crystal	space group	method	remark	formation energy [eV/atom]	measured
α-Pt2Si	-	r²SCAN	doubtful: it includes the strain energy of another functional's geometry	-0.77	formation enthalpy -213 kJ/mol (298 K)
Ga3P2As	P3m1	GGA-PBE	-	-0.38	-
TiMoCu2	Pmmm	vdW-DF2	-	0.10	-
Al2AsP	R-3m	r²SCAN	doubtful: it includes the strain energy of another functional's geometry	-0.32	-